Simulation summary

HSE06 ΔSCF on r2SCAN geometries run on low-density non-crystalline InGaZnO4 (mass density 5.53 g/cm³), metal atom (of those within 4 Å) whose 1s level changes most at an O vacancy (charge +2) (remark: not checked against measurements; a learned potential made the glass; without the cell's charged background, about 0.2 eV higher per unit of positive charge; some sites include a lasting rearrangement of the glass) finished: core-level In 3d binding-energy shift (relative to its element's mean in the defect-free film, mean over the 7 sites where it's bonded to 4 O) = 0.75 eV, core-level In 3d binding-energy shift (relative to its element's mean in the defect-free film, mean over the 6 sites where it's bonded to 5 O) = 0.40 eV, core-level Zn 2p binding-energy shift (relative to its element's mean in the defect-free film, mean over 8 sites where that is Zn) = 0.89 eV, core-level Zn 2p binding-energy shift (relative to its element's mean in the defect-free film, lowest of 8 sites where that is Zn) = 0.65 eV, core-level Zn 2p binding-energy shift (relative to its element's mean in the defect-free film, highest of 8 sites where that is Zn) = 1.19 eV